Calculated properties

Crystal, Space group, Theory, Result, experiment
CdI2-type hafnium ditelluride, -, r²SCAN+rVV10, density 7.78 g/cm³; energy above competing phases -125 meV/atom; cohesive energy 4.88 eV/atom; states at Fermi level 0.12 per eV per atom, -
germanium dioxide, I4̄3m, DFT-PBE, density 2.80 g/cm³; energy above competing phases 16 meV/atom; cohesive energy 4.90 eV/atom, "GeO2 (amorphous, vitreous): density 3.637 g/cm³ (298 K); GeO2 (rutile, P42/mnm): cohesive energy 340.9 kcal/mol"
rock-salt calcium oxide, -, DFT-r2SCAN, density 3.38 g/cm³, density 3.32 g/cm³ (theoretical density)
Na₅NiS₄, I4̄2m, BEEF-vdW, energy of formation -0.70 eV per atom, -